DFT results

Within scalar-relativistic LDA, a pair of neutral Zr and Pb atoms in vacuum (lowest electronic state found, relative to the separate atoms) (remark: not checked against measurements; lacks spin-orbit coupling, which matters here) is found to have an interaction energy (1.1 Å apart) of 185.1 eV, an interaction energy (1.2 Å apart) of 122.7 eV, an interaction energy (1.3 Å apart) of 82.20 eV, an interaction energy (1.4 Å apart) of 55.19 eV, an interaction energy (1.5 Å apart) of 36.77 eV and an interaction energy (1.6 Å apart) of 23.94 eV.